First-principles data

Within Boltzmann equation in PET-MAD, on a structure that the potential relaxed and DFT didn't, tetragonal In2 P4 Sn1 Zn1 (I$\bar{4}$2m) (temperature: 300) is found to have a share of the lattice thermal conductivity that is tunnelling between modes at 300 K by the Boltzmann equation in a learned potential of 0.14 %, a share of the heat-carrying phonons' scattering that is by four-phonon collisions at 300 K by the Boltzmann equation in a learned potential of 20.6 %, a free path beyond which half of the heat is carried at 300 K by the Boltzmann equation in a learned potential of 387.0 nm, a lattice thermal conductivity along a at 300 K by the Boltzmann equation in a learned potential of 37.53 W/(m K), a lattice thermal conductivity along b at 300 K by the Boltzmann equation in a learned potential of 37.53 W/(m K) and a lattice thermal conductivity along c at 300 K by the Boltzmann equation in a learned potential of 37.49 W/(m K).